Simulation summary

AlCl<sub>2</sub>* → AlCl* + Cl* on Rh(211)
functional: rev-vdW-DF2
remark: this method missed its lab check
intrinsic activation energy of the surface step, from the adsorbed reactant: 0.01 eV

SiH<sub>3</sub>F* → SiH<sub>3</sub>* + F* on the Si-terminated NiSi<sub>2</sub>(111) surface
functional: optB88-vdW//rev-vdW-DF2
remark: the same calculation in rev-vdW-DF2 missed its lab check
intrinsic activation energy of the surface step, from the adsorbed reactant: 0.95 eV
apparent activation barrier, referenced to the gas-phase reactant: 0.66 eV